Simulation summary

We ran r2SCAN+rVV10 on a surface Ir atom (bonded to 2 H and 9 Ir; 1.1 Å below the adsorbate-free surface's top heavy atom) beside reacted H2 (split into 2 × H (on Ir)) on Ir(111) with one fcc-bound O atom per four top-layer Ir atoms (2×2 periodicity) (surface concentration Γ = 0.98 nm⁻²) (remark: other products may be lower) and found that its length of the shortest iridium–hydrogen bond is 1.58 Å, its largest bonded Ir–H distance is 1.78 Å, its minimum Ir–Ir bond length is 2.70 Å and its upper end of the Ir–Ir bond-length range is 2.79 Å.